DFT results

Task: estimate the optB88-vdW result for ordered SnS1.5Se0.5 [Pm] (remark: doubtful: it includes the strain energy of another functional's geometry).
Answer: formation energy -0.47 eV per atom

Task: estimate the DFT-r2SCAN result for Nb2Mo4IrAl [Pm].
Answer: formation energy -0.24 eV per atom

Task: estimate the DFT-HSE06 result for NaTlS [P4/nmm] (remark: doubtful: it includes the strain energy of another functional's geometry).
Answer: formation energy -0.68 eV per atom

Task: estimate the r2SCAN+rVV10 result for CeOHI [R-3m] (remark: doubtful: it includes the strain energy of another functional's geometry).
Answer: formation energy -2.13 eV per atom

Task: estimate the AM05 result for Ge2Si3 [R3m] (remark: doubtful: it includes the strain energy of another functional's geometry).
Answer: formation energy 0.01 eV per atom

Task: estimate the mBEEF result for MgHfZrPd [P4mm].
Answer: formation energy -0.48 eV per atom

Task: estimate the PET-MAD-S 1.6 (machine-learned potential) result for Ti3Nb3Al2C4 [P-3m1].
Answer: formation energy -0.79 eV per atom

Task: estimate the PET-MAD-S 1.6 (machine-learned potential) result for BaCu2GeS3Se [P1].
Answer: formation energy -0.92 eV per atom

Q: What does DFT-PBEsol give for SrMgCdH6 [P312]?
A: The formation energy is -0.15 eV per atom.

Q: What does SOGGA give for LuRuIrGa2 [I-4m2]?
A: The formation energy is -0.47 eV per atom.

Task: estimate the PET-OMat-S (machine-learned potential) result for VMn3In2C2 [P3m1].
Answer: formation energy -0.12 eV per atom

Q: What does DFT-r2SCAN give for InGa2Al3As6 [P3m1]?
A: The formation energy is -0.51 eV per atom.

Q: What does PET-MAD-S 1.6 (machine-learned potential) give for In4SnS3 [I4/mmm]?
A: The formation energy is -0.44 eV per atom.

Task: estimate the PBEsol+D3 result for Sn4O2F2IBr [Cmm2] (remark: doubtful: it includes the strain energy of another functional's geometry).
Answer: formation energy -1.50 eV per atom

Q: What does SCAN+rVV10 give for Ca2Mg2SnGe [Imma] (remark: doubtful: it includes the strain energy of another functional's geometry)?
A: The formation energy is -0.60 eV per atom.

Q: What does DFT-r2SCAN give for NaSr2InI4Br2 [P1]?
A: The formation energy is -1.80 eV per atom.